First-principles data

| Compound | Space group | Theory | ΔHf [eV per atom] |
|---|---|---|---|
| ZrTi3O8 | Cm | SevenNet-l3i5 (machine-learned potential) | -3.10 |